{"formula": "B1-MoN", "sg": "Fm-3m", "xc": "SevenNet-0 (machine-learned potential)", "ΔE relative to P63mc [meV atom⁻¹]": 276.6}
{"formula": "2H-silicon carbide", "case": "started as wurtzite", "xc": "non-SCC DFTB (tight binding)", "ΔE relative to P63mc [meV atom⁻¹]": 10.78}